DFT results

ordered PbSi₀.₅Ge₁.₅ [P3m1, no. 156] by PBEsol -> D(E) averaged from about 0.2 eV below to about 0.2 eV above EF 0.151 states/eV per atom, G_Hill 24.99 GPa, Hill Young's modulus EH 64.21 GPa, elastic constant C11 84.53 GPa, elastic constant C12 32.30 GPa, elastic constant C13 30.43 GPa